[r2SCAN+rVV10] Zn3MnS4 (P3m1), (10-10) surface: surface energy γ = 0.7 J/m^2
[r2SCAN with the gap of HSE06, with independent particles] nickel tantalum oxide (NiTaO₄) (No. 109), gap: HSE06, wavelength: 201, period: 104, width: 31, height: 156: film RI at 201 nm = 2.42, thin-film extinction coefficient (k) at λ = 201 nm = 1.40